DFT results

* Sr4Ti3O10 in the Ruddlesden-Popper structure with 2 substitutional Hf on the Ti sublattice per 2-formula-unit cell, lowest-energy arrangement among those sampled, no residual stress, space group P21/c, a ≤ b on the ideal Ruddlesden-Popper lattice: PBEsol on r2SCAN+rVV10 geometries (remark: not checked against measurements; the Ruddlesden-Popper cell can't hold tilts that may lower it; its symmetry isn't settled) avg. Hf Born effective charge (BEC, aa component) 5.76 e, average Born effective charge of Hf along the b axis 5.76 e, average c-axis Born charge of hafnium 6.15 e, avg. O Born effective charge (BEC, aa component) -2.94 e, average Born effective charge of O along the b axis -2.94 e, average c-axis Born charge of oxygen -2.84 e